DFT results

Formula	Symmetry	System	Functional	Calculated band gap Eg [eV]	expt.
AlBN2	P3m1	-	HSE06@PBE	5.26	-
high quartz (silica)	-	-	r2SCAN	6.32	SiO2 (amorphous): band gap 8.8 eV (photoconductivity threshold taken as the gap)
AgScOSe	Pmm2	lattice parameters set to AgAlOSe values	PBE+D3(BJ)	0.00	-
Ta₄BC	P4/mcc	-	MS2	0.00	-
CuRuRhNi	F-43m	-	r2SCAN	0.00	-
Ni-Mn compound NiMn	P4/mmm	lattice parameters set to PtMn values	PBE	0.00	unstrained NiMn (L1_0, P4/mmm): band gap 0 eV (a metal, no gap)
scandium gallium nitride (Sc₂GaN₃)	P3̄m1	lattice parameters set to Sc₂InN₃ values	HSE06	1.99	-
sodium thallide	Cmmm	-	PBE+D3	0.00	-